Simulation summary

[r2SCAN on r2SCAN+rVV10 geometries] (101)-oriented α-cristobalite SiO₂ with a single-silanol surface concentration of 4.9 × 10¹⁴ cm⁻², O atom (in Cl3HMoO2; bonded to O and Mo) of the adsorbed product of the step O-MoCl4* + H2O2 → O-MoCl3(OOH)* + HCl (earlier: MoCl5 binds at O-H and loses Cl as HCl), at a coverage of 0.61/nm² (remark: the product may have lower forms): ground-state partial charge on O from Bader analysis = -0.42 e
[r2SCAN on r2SCAN+rVV10 geometries] hydroxyl-terminated hexagonal La₂O₃(0001) with a surface OH density of 10.0 nm⁻², surface O atom (bonded to 2 H and 2 La; donating an H bond to Cl, donating an H bond to O; 0.2 Å above the adsorbate-free surface's top heavy atom) beside intact adsorbed MoO2Cl2, at a coverage of 0.83/nm² (remark: one of several forms of this termination; the surface is metastable, as it has a lower form; partly dissociated, with a bond stretched by over 18%; a bond of the surface opens; a little less sure, as it converged slowly): net Bader charge of the core-ionized oxygen atom, core-hole charge included = -0.86 e
[r²SCAN] m-ZrO₂, Ga–Al defect pair (Ga_Zr–Al_Zr), charge -2, atom: O with 1 Al at 1.92 Å and 2 Zr at 2.13 to 2.17 Å, 1.9 Å from the defect: ground-state q_Bader(O) = -1.42 e, Δq_Bader(O) relative to the pristine bulk = -0.06 e
[r2SCAN on r2SCAN+rVV10 geometries] fluorinated (1̄11) surface of monoclinic HfO₂ with 18.3 F atoms per nm², O atom (bonded to C; one of 5 alike) of intact adsorbed dicobalt hexacarbonyl tert-butylacetylene, at a coverage of 0.76/nm² (remark: the surface is metastable, as it has a lower form; a bond of the surface opens; less sure, as electrons probably drifted into a level that the hole pulls down): net Bader charge of the core-ionized oxygen atom, core-hole charge included = -0.68 e, ΔN_Bader of the adsorbate (core-hole state minus ground state, overestimates charge transfer) = 0.04
[r2SCAN on r2SCAN+rVV10 geometries] bare α-Al2O3(1-102), surface O atom (bonded to H and 3 Al; donating an H bond to S; 0.1 Å above the adsorbate-free surface's top heavy atom) beside reacted EtSH (split into C2H5S (on Al) and H (on O)), coverage 0.82 per nm² (remark: other products may be lower): ground-state partial charge on O from Bader analysis = -1.57 e, net Bader charge of the core-ionized oxygen atom, core-hole charge included = -0.94 e
[r²SCAN] beta-Ga₂O₃, H–Be defect pair (Hᵢ–Be_Ga), charge 0, on the Ga site with 4 O at 1.84 to 1.87 Å, atom: O with 1 Be at 1.69 Å and 3 Ga at 2.04 to 2.08 Å, 1.7 Å from the defect: ground-state q_Bader(O) = -1.43 e, Δq_Bader(O) relative to the pristine bulk = -0.12 e
[r²SCAN] wurtzite ZnO, Mg–Ag defect pair (Mg_Zn–Ag_Zn), charge state -1: O Bader charge (one atom, 1.3 Å from the defect center) = -1.33 e, O Bader charge (one atom, 2.2 Å from the defect center) = -1.36 e, Zn Bader charge (one atom, 2.8 Å from the defect center) = 1.27 e, average Bader charge of 2 O atoms 2.8 Å from the defect center = -1.25 e, O Bader charge (one atom, 3.1 Å from the defect center) = -1.35 e, O Bader charge (one atom, 3.2 Å from the defect center) = -1.35 e